crystal & space group & case & experimental value & theory & remark & result \\
\hline
NbMoAl10 & P312 & - & - & DFT (r2SCAN) & - & near-Fermi-level density of states (DOS, window half-width ≈ 0.4 eV) 0.372 states/eV per atom \\
RuNiAl2 & No. 99 & Sn-on-Al substitution (site 4 of 6), Sn doping level: 8.33% & - & DFT (PBE) & - & near-Fermi-level density of states (DOS, window half-width ≈ 0.4 eV) 0.431 states/eV per atom \\
LaCuPt4 & Cmmm & - & - & DFT (PBEsol) & - & near-Fermi-level density of states (DOS, window half-width ≈ 0.4 eV) 0.617 states/eV per atom; ΔE_mix vs. P6/mmm LaCu5 and P6/mmm LaPt5 -68.72 meV/atom \\
CoNiSi2 & No. 31 & Zn-on-Ni substitution, Zn doping level: 25% & - & rev-vdW-DF2 & - & near-Fermi-level density of states (DOS, window half-width ≈ 0.4 eV) 0.332 states/eV per atom \\
MnCo3O4 & C2/m & N substituting for O (4-fold site), 1 in 12 & - & DFT (PBEsol) & - & near-Fermi-level density of states (DOS, window half-width ≈ 0.4 eV) 0.870 states/eV per atom; near-EF spin polarization -47.67 %; total spin magnetic moment of the cell 30.84 Bohr magnetons; largest local spin magnetic moment μ_spin 3.424 Bohr magnetons \\
Au4PbSiP4 & No. 38 & - & - & DFT (PBEsol) & - & near-Fermi-level density of states (DOS, window half-width ≈ 0.4 eV) 0.288 states/eV per atom \\
MoN & No. 194 & neutral Mo vacancy (site 1 of 2), simulation box of 32 atoms & - & DFT (PBE) & doubtful: the k-mesh, or the interpolation on it, may be too coarse & near-Fermi-level density of states (DOS, window half-width ≈ 0.4 eV) 0.404 states/eV per atom \\
Au & - & - & shear modulus = 27 GPa (fcc), Young's modulus = 78 GPa (293 K), C11 = 194 GPa (single crystal), C12 = 157 GPa (fcc, single crystal, 298 K), C44 = 42 GPa (fcc) & DFT (PBE) & - & near-Fermi-level density of states (DOS, window half-width ≈ 0.4 eV) 0.321 states/eV per atom; Voigt–Reuss–Hill shear modulus 23.56 GPa; E_VRH 66.94 GPa; single-crystal elastic constant C11 157.8 GPa; single-crystal elastic constant C12 131.6 GPa; single-crystal elastic constant C44 34.90 GPa \\